First-principles data

With HISS, we obtain for AgZn2AlTe4 in I-42m an elastic tensor component C13 of 40.93 GPa, an elastic tensor component C33 of 69.91 GPa, an elastic tensor component C44 of 30.54 GPa, a Poisson's ratio (Hill) of 0.303, a longitudinal sound velocity vl (polycrystalline) of 3.844 km s⁻¹ and a transverse wave speed cT in a polycrystalline solid of 2.042 km s⁻¹.

With DFT-PBEsol, we obtain for YTaN2 in R-3m an elastic tensor component C13 of 179.9 GPa, an elastic tensor component C33 of 431.2 GPa, an elastic tensor component C44 of 191.0 GPa, a Drude ħω_p (rms average over x, y and z) of 6.088 eV, an in-plane Drude plasma frequency of 6.506 eV and a Drude ħω_p (c-axis component) of 5.153 eV.

With DFT-PBEsol, we obtain for hexagonal AgRbTe in P6̄m2 an elastic tensor component C13 of 8.93 GPa, an elastic tensor component C33 of 30.12 GPa, an elastic tensor component C44 of 10.11 GPa, a Poisson's ratio (Hill) of 0.267, a longitudinal sound velocity vl (polycrystalline) of 2.989 km s⁻¹ and a transverse wave speed cT in a polycrystalline solid of 1.686 km s⁻¹.

Calculations on tetragonal Mg₄K₂Cs₂SbP₃ in I4mm with DFT-PBEsol yield an elastic tensor component C13 of 13.68 GPa, an elastic tensor component C33 of 25.31 GPa, an elastic tensor component C44 of 9.40 GPa, a Poisson's ratio (Hill) of 0.233, a longitudinal sound velocity vl (polycrystalline) of 3.656 km s⁻¹ and a transverse wave speed cT in a polycrystalline solid of 2.158 km s⁻¹.